When LiCuAl₂Se₄ (space group I4̄2m) is calculated with HSE06, the lowest optical phonon at the zone centre (negative if imaginary) is 79.54 cm⁻¹.
We ran r2SCAN on rhombohedral BiAlO₃ (+1.6% biaxial strain in the (11-20) plane) and found that its lowest optical phonon at the zone centre (negative if imaginary) is 64.36 cm⁻¹, its mean electronic relative permittivity is 5.289 and its long-wavelength refractive index (mean over directions) is 2.300.
We ran PBEsol on CrP (space group Cmcm) and found that its lowest optical phonon at the zone centre (negative if imaginary) is 145.7 cm⁻¹.
We ran HSE06 on LiVTe2 (space group P63/mmc) and found that its lowest optical phonon at the zone centre (negative if imaginary) is 35.97 cm⁻¹.
When LaFeNiSi₂ (space group I4̄m2) is calculated with MACE-MPA-0 (machine-learned potential), the lowest optical phonon at the zone centre (negative if imaginary) is 127.0 cm⁻¹.
When RhNiCuAl₃ (space group P4mm) is calculated with HSE06, the lowest optical phonon at the zone centre (negative if imaginary) is 120.3 cm⁻¹.
When ZrTi₂ZnIn₂ (space group I4/mmm) is calculated with r2SCAN, the lowest optical phonon at the zone centre (negative if imaginary) is 75.25 cm⁻¹.
When Ti₃MoSi₂ (space group Fmm2) (+2% uniaxial strain along [010], other dimensions held) is calculated with r2SCAN, the lowest optical phonon at the zone centre (negative if imaginary) is 162.8 cm⁻¹.
When K₂ScO₆Cl (space group Fm3̄m) is calculated with PBEsol, the lowest optical phonon at the zone centre (negative if imaginary) is 17.94 cm⁻¹.
When Pb6HfO8 (space group Fm-3m) is calculated with PBEsol, the lowest optical phonon at the zone centre (negative if imaginary) is -199.5 cm⁻¹.
When CaB₂TiO₆ (space group R3̄c) (on the lattice of CaB2HfO6) is calculated with HSE06, the lowest optical phonon at the zone centre (negative if imaginary) is 47.88 cm⁻¹.
We ran r2SCAN on ScGaAl2N4 (space group P3m1) and found that its lowest optical phonon at the zone centre (negative if imaginary) is 116.2 cm⁻¹, its mean lattice thermal conductivity at 300 K is 73.13 W/(m K), its lattice thermal conductivity across the c axis at 300 K is 93.12 W/(m K), its lattice thermal conductivity along the c axis at 300 K is 33.15 W/(m K) and its mean lattice thermal conductivity at 300 K with a single isotope of each element is 74.77 W/(m K).
When SnSTe (space group I2₁2₁2₁) (-2% uniaxial strain along [100]) is calculated with r2SCAN, the lowest optical phonon at the zone centre (negative if imaginary) is 10.08 cm⁻¹.
We ran rVV10 on Pt₅Se₆Te₄ (space group P3m1) (at 1.5 GPa) and found that its lowest optical phonon at the zone centre (negative if imaginary) is 22.97 cm⁻¹.
We ran PBEsol on KNbO₃ (space group Amm2) (+1.6% biaxial strain in the (010) plane) and found that its lowest optical phonon at the zone centre (negative if imaginary) is -178.9 cm⁻¹, its mean electronic relative permittivity is 5.503 and its long-wavelength refractive index (mean over directions) is 2.346. When unstrained KNbO3 (Amm2) is measured, the electronic permittivity is 4.69 and the refractive index is 2.2 (single crystal, at 633 nm).
We ran r2SCAN on Pd₂CuSn₄ (space group R3̄m) (at 2 GPa) and found that its lowest optical phonon at the zone centre (negative if imaginary) is 53.62 cm⁻¹.